Computed values

Compound; System; Functional; Remark; 0 K thermochemical limit for the reaction [eV]
gas-phase dissociative ionization e⁻ + MoF5(hmds) → MoF4(hmds)⁺ + F + 2 e⁻; hmds: bis(trimethylsilyl)amido; B2GP-PLYP-D3(BJ)//ωB97X-D3(BJ); not checked against measurements; 10.76
gas-phase dissociative ionization e⁻ + Si(NMe2)(OH) → Si(OH) + NMe2⁺ (rearranged) + 2 e⁻; -; PBE0-D3(BJ)//ωB97X-D3(BJ); not checked against measurements; 9.75
the gas-phase dissociative ionization e⁻ + Cr(CO)5(PH3) → Cr(CO)5⁺ + PH3 + 2 e⁻; -; PBE0-D3(BJ)//ωB97X-D3(BJ); "not checked against measurements; the double hybrid and the other functionals disagree; a ground state's spin is unsure"; 9.56
the gas-phase dissociative electron attachment e⁻ + TiEt4 → TiEt3⁻ (rearranged) + C2H5; -; PBE0-D3(BJ)//ωB97X-D3(BJ); "not checked against measurements; a ground state's spin is unsure"; 2.06
gas-phase dissociative ionization e⁻ + CoCp(py) → Co(py)⁺ + Cp + 2 e⁻; py: pyridine; r2SCAN-D4//ωB97X-D3(BJ); not checked against measurements; 9.50
gas-phase dissociative ionization e⁻ + Sb(NMe2)2 → Sb(NMe2) + NMe2⁺ (rearranged) + 2 e⁻; -; CCSD(T)//ωB97X-D3(BJ); "not checked against measurements; a ground state's spin is unsure"; 7.84
the gas-phase dissociative ionization e⁻ + NbHEt4 → NbHEt3 + C2H5⁺ + 2 e⁻; -; B2GP-PLYP-D3(BJ)//ωB97X-D3(BJ); not checked against measurements; 10.08
gas-phase dissociative ionization e⁻ + Co(CO)(NO)(PMe3) → Co(CO)(NO)⁺ + PMe3 + 2 e⁻; -; r2SCAN-D4//ωB97X-D3(BJ); not checked against measurements; 9.75
the gas-phase dissociative electron attachment e⁻ + CrCp(OH) → Cr(OH) + Cp⁻; -; CCSD(T)//ωB97X-D3(BJ); not checked against measurements; 1.76
gas-phase dissociative electron attachment e⁻ + PdMe2(PMe3) → PdMe(PMe3)⁻ + CH3; -; ωB97M-V//ωB97X-D3(BJ); not checked against measurements; 0.62
gas-phase dissociative electron attachment e⁻ + NbCl4(NHtBu) → NbCl3(NHtBu)⁻ + Cl; -; ωB97M-V//ωB97X-D3(BJ); not checked against measurements; 1.00
gas-phase dissociative ionization e⁻ + Sn(OH)(iPr-amd) → Sn(OH) + iPr-amd⁺ (rearranged) + 2 e⁻; iPr-amd: N,N'-diisopropylacetamidinato; PBE0-D3(BJ)//ωB97X-D3(BJ); not checked against measurements; 9.08